transition-state theory on r2SCAN+rVV10 run on amorphous SiCN:H with a hydrogen content of 21 at.% (simulation cell Si46N32C26H28), reaction Si-H + H2O → Si-OH + H2 of one molecule with one Si-H bond, at one 1.46 Å bond picked as typical, with the attacked Si bonded to 1 H and 3 N, and the leaving H to 1 Si (remark: not checked against measurements; the glass is a bond-switching model; other bonds change too; this glass's gap and easiest reactions may be those of defects; may be several orders of magnitude too high; no tunnelling or back reaction) finished: log10 of the rate constant in s⁻¹ (once the molecule is beside the bond, 25 °C) = -19.1, log10 of the rate per bond in s⁻¹ (in equilibrium with the gas at 1 bar, 25 °C) = -22.1
transition-state theory on r2SCAN+rVV10 run on amorphous Hf2Si2O5N2, reaction Hf-O + H2O → Hf-OH + H-O of one molecule with one Hf-O bond, at one 2.11 Å bond picked as typical, with the attacked Hf bonded to 4 O and 2 N, and the leaving O to 1 Si and 2 Hf at angles of 97° and 100° to the bond (remark: not checked against measurements; a learned potential made the glass; other bonds change too; may be several orders of magnitude too high; the search is unsure in glasses with a metal; includes the molecule's move from another atom, where it may react more easily; rough, as the saddle's unstable mode wasn't resolved; the attacked bond doesn't fully break; a higher saddle may lie on the way; no tunnelling or back reaction) finished: log10 of the rate constant in s⁻¹ (once the molecule is beside the bond, 25 °C) = -16.9
transition-state theory on PBE0-D3(BJ) with Lindemann falloff run on gas-phase reaction SiCl3OC(CH3)(CHC(CH3)(O)) → CH3CCC(CH3)O + SiCl3OH (remark: the same calculation in ωB97M-V missed its lab check on main-group rates) finished: log10 of the rate constant in s⁻¹ (300 °C, in 100 Pa of N2) = -13.9
transition-state theory on ωB97M-V//PBE0-D3(BJ) with Lindemann falloff run on gas-phase reaction Al(CH3CH(CH2)CH3)2(dmap) → AlH(CH3CH(CH2)CH3)(dmap) + CH3C(CH2)CH3, dmap: 1-dimethylamino-2-propoxide (remark: this method missed its lab check on main-group rates) finished: log10 of the rate constant in s⁻¹ (300 °C, in 100 Pa of N2) = -2.9
transition-state theory on ωB97M(2)//PBE0-D3(BJ) with Lindemann falloff run on gas-phase reaction Al(CH3CH(CH2)CH3)2Cl → AlH(CH3CH(CH2)CH3)Cl + CH3C(CH2)CH3 (remark: the same calculation in ωB97M-V missed its lab check on main-group rates) finished: log10 of the rate constant in s⁻¹ (300 °C, in 100 Pa of N2) = 2.0
transition-state theory on ωB97M-V//PBE0-D3(BJ) with Lindemann falloff run on gas-phase reaction Si(CH3)3(OCH(CH2N(CH3)2)(CH3)) → CH3N(CH3)CH2C(CH3)O + SiH(CH3)3 (remark: this method missed its lab check on main-group rates) finished: log10 of the rate constant in s⁻¹ (300 °C, in 100 Pa of N2) = -13.8
transition-state theory on PBE0-D3(BJ) with Lindemann falloff run on gas-phase reaction Hdmap → CH3CHCHN(CH3)CH3 + H2O, Hdmap: 1-dimethylamino-2-propanol (remark: the same calculation in ωB97M-V missed its lab check on main-group rates) finished: log10 of the rate constant in s⁻¹ (300 °C, in 100 Pa of N2) = -11.2
transition-state theory on r2SCAN+rVV10 run on glassy SiO_x at x = 1.5 (Si44O66 structural model), reaction Si-O + H2O → Si-OH + H-O of one molecule with one Si-O bond, at one 1.64 Å bond picked for a low transition state, with the attacked Si bonded to 3 O and 1 Si, and the leaving O to 2 Si at an angle of 141° to the bond (remark: not checked against measurements; the glass is a bond-switching model; may be several orders of magnitude too high; no tunnelling or back reaction) finished: log10 of the rate constant in s⁻¹ (once the molecule is beside the bond, 25 °C) = -1.6, log10 of the rate per bond in s⁻¹ (in equilibrium with the gas at 1 bar, 25 °C) = -2.0
rev-vdW-DF2 + harmonic transition-state theory run on C out-diffusion at the Al/Ni-terminated NiAl(110) surface, 1.4 C atoms/nm², from its most stable site 2.15 to 4.3 Å deep to that up to 2.15 Å deep (remark: not checked against measurements; a whole plane shifted sideways, so it may depend on the slab's size) finished: log10 of the rate constant in s⁻¹ (200 °C) = 12.2, log10 of the rate constant in s⁻¹ (300 °C) = 12.4, log10 of the rate constant in s⁻¹ (400 °C) = 12.5
transition-state theory on r2SCAN-D4//PBE0-D3(BJ) with Lindemann falloff run on gas-phase reaction Al(CH2CHCH2)(N(CH3)2)2 → Al(N(CH3)2) + CH3N(CH3)CH2CHCH2 (remark: the same calculation in ωB97M-V missed its lab check on main-group rates; the saddle lies below the separated products) finished: log10 of the rate constant in s⁻¹ (300 °C, in 100 Pa of N2) = -2.9
r2SCAN+rVV10 + harmonic transition-state theory on rescaled rev-vdW-DF2 geometries and vibrations run on B outdiffusion at Mo(321) (stepped surface), 1.8 B atoms/nm², from its most stable site up to 2.15 Å deep to that on the surface (remark: not checked against measurements) finished: log10 of the rate constant in s⁻¹ (200 °C) = 1.1, log10 of the rate constant in s⁻¹ (300 °C) = 3.2, log10 of the rate constant in s⁻¹ (400 °C) = 4.7
r2SCAN+rVV10 + harmonic transition-state theory on rescaled rev-vdW-DF2 geometries and vibrations run on H out-diffusion at Si-terminated IrSi(011), axes b < a < c, 1.3 H atoms/nm², from its most stable site up to 2.15 Å deep to that on the surface, no tunneling (remark: not checked against measurements) finished: log10 of the rate constant in s⁻¹ (200 °C) = 9.0, log10 of the rate constant in s⁻¹ (300 °C) = 9.7, log10 of the rate constant in s⁻¹ (400 °C) = 10.2
rev-vdW-DF2 + harmonic transition-state theory run on outward diffusion of B at the Al-terminated Al3Ta(110) surface, 1.4 B atoms/nm², from its most stable site up to 2.15 Å deep to that on the surface (remark: not checked against measurements; a lower route may have been missed; the saddle leads to a state with a displaced host atom) finished: log10 of the rate constant in s⁻¹ (200 °C) = 0.2, log10 of the rate constant in s⁻¹ (300 °C) = 2.5, log10 of the rate constant in s⁻¹ (400 °C) = 4.1
transition-state theory on r2SCAN-D4//PBE0-D3(BJ) with Lindemann falloff run on gas-phase reaction Zr(N(CH3)2)3Cp → ZrH(N(CH3)2)2Cp + CH3NCH2 (remark: the same calculation in ωB97M-V missed its lab check on main-group rates; the saddle lies below the separated products) finished: log10 of the rate constant in s⁻¹ (300 °C, in 100 Pa of N2) = -4.4
BEEF-vdW + harmonic transition-state theory on rescaled rev-vdW-DF2 geometries and vibrations run on near-surface C diffusion into the Si-terminated PtSi(011) slab, axes b < a < c, 1.3 C atoms/nm², from its most stable site on the surface to that up to 2.37 Å deep (remark: not checked against measurements; the saddle leads to a state with a displaced host atom) finished: log10 of the rate constant in s⁻¹ (200 °C) = -1.1, log10 of the rate constant in s⁻¹ (300 °C) = 1.3, log10 of the rate constant in s⁻¹ (400 °C) = 3.0
transition-state theory on ωB97M-V//PBE0-D3(BJ) with Lindemann falloff run on gas-phase reaction CH2NH → HCN + H2 (remark: this method missed its lab check on main-group rates) finished: log10 of the rate constant in s⁻¹ (300 °C, in 100 Pa of N2) = -24.1
transition-state theory on ωB97M-V//PBE0-D3(BJ) with Lindemann falloff run on gas-phase reaction cyclo[C(CH2CH3)CH2CH2CH2CH2CH] → cyclo[C(CH2CH3)CHCH2CH2CHCH] + H2 (remark: this method missed its lab check on main-group rates) finished: log10 of the rate constant in s⁻¹ (300 °C, in 100 Pa of N2) = -11.1
transition-state theory on CCSD(T)//PBE0-D3(BJ) with Lindemann falloff run on gas-phase reaction Si(CH3)3(N(C(CH3)(NCH3))(CH3)) → HMe-amd + Si(CH2)(CH3)2, HMe-amd: N,N'-dimethylacetamidine (remark: the same calculation in ωB97M-V missed its lab check on main-group rates) finished: log10 of the rate constant in s⁻¹ (300 °C, in 100 Pa of N2) = -11.7
r2SCAN+rVV10 + harmonic transition-state theory on rescaled rev-vdW-DF2 geometries and vibrations run on outward N diffusion at the Si-terminated (112) surface of tetragonal MoSi2, the most weakly bound atom of an adsorbed layer of 4.8 N atoms/nm² (4 per cell), with the others left on the surface, from its most stable site up to 2.15 Å deep to that on the surface (remark: not checked against measurements) finished: log10 of the rate constant in s⁻¹ (200 °C) = 8.5, log10 of the rate constant in s⁻¹ (300 °C) = 9.3, log10 of the rate constant in s⁻¹ (400 °C) = 9.9
transition-state theory on PBE0-D3(BJ) with Lindemann falloff run on gas-phase reaction Al(CH3CH(CH2)CH3)2(acac) → AlH(CH3CH(CH2)CH3)(acac) + CH3C(CH2)CH3, acac: acetylacetonate (remark: the same calculation in ωB97M-V missed its lab check on main-group rates) finished: log10 of the rate constant in s⁻¹ (300 °C, in 100 Pa of N2) = -4.4
transition-state theory on PBE0-D3(BJ) with Lindemann falloff run on the gas-phase reaction Nb(N(CH3)2)5 → NbH(N(CH3)2)4 + CH3NCH2 (remark: the same calculation in ωB97M-V missed its lab check on main-group rates; the saddle lies below the separated products) finished: log10 of the rate constant in s⁻¹ (300 °C, in 100 Pa of N2) = -1.1
transition-state theory on r2SCAN-D4//PBE0-D3(BJ) with Lindemann falloff run on gas-phase reaction HiPr-amd → CH3CH(CH3)NC(CH3)NC(CH3)CH3 + H2, HiPr-amd: N,N'-diisopropylacetamidine (remark: the same calculation in ωB97M-V missed its lab check on main-group rates) finished: log10 of the rate constant in s⁻¹ (300 °C, in 100 Pa of N2) = -5.2
transition-state theory on CCSD(T)//PBE0-D3(BJ) with Lindemann falloff run on gas-phase reaction Al(dmap)Cl2 → AlHCl2 + CH3N(CH3)CH2C(CH3)O, dmap: 1-dimethylamino-2-propoxide (remark: the same calculation in ωB97M-V missed its lab check on main-group rates; the saddle lies below the separated products) finished: log10 of the rate constant in s⁻¹ (300 °C, in 100 Pa of N2) = -10.2
r2SCAN+rVV10 + harmonic transition-state theory on rescaled rev-vdW-DF2 geometries and vibrations run on inward diffusive transport of oxygen at the stepped (211)-oriented Ir surface, the most weakly bound atom of an adsorbed layer of 9.6 O atoms/nm² (7 per cell), with the others left on the surface, from its most stable site on the surface to that up to 2.15 Å deep (remark: not checked against measurements; rough, as the saddle is mainly a motion of other atoms; the saddle leads to a state with another adatom moved) finished: log10 of the rate constant in s⁻¹ (200 °C) = -7.1, log10 of the rate constant in s⁻¹ (300 °C) = -3.6, log10 of the rate constant in s⁻¹ (400 °C) = -1.2